DFT results

At the hybrid DFT (HSE06) level, Cd3O2Cl2 in P21/c shows a theoretical minimum vertical gap between the valence and conduction bands of 2.87 eV.

According to r²SCAN+rVV10, tetragonal BaBiTe3 in P4/nmm has an E_f of -1.0 eV per atom.

At the r²SCAN+rVV10 level, B3PS2 in R3m shows a D_calc of 2.71 g/cm³, an E_compound − E_competing phases of 46 meV atom⁻¹ and an energy of cohesion of 5.21 eV per atom.

At the hybrid DFT (HSE06) level, tetragonal YAuS2 in P-42_1m shows a theoretical minimum vertical gap between the valence and conduction bands of 1.43 eV.

According to DFT (r2SCAN), monoclinic Ca3AlN3 in P2_1/c has a mean atomic volume of 15 A^3/atom.

At the DFT (r2SCAN) level, orthorhombic ordered Sc0.25Al0.75N in Pmn2_1 shows an E_f of -1.7 eV per atom.

According to r²SCAN+rVV10, monoclinic Zn2SeCl2 in C2 has a D_calc of 3.87 g/cm³, an E_compound − E_competing phases of 11 meV atom⁻¹ and an energy of cohesion of 2.91 eV per atom.

According to DFT (r2SCAN), tetragonal Lu(BF4)F2 in I-4 has a theoretical VBM–CBM gap of 8.2 eV.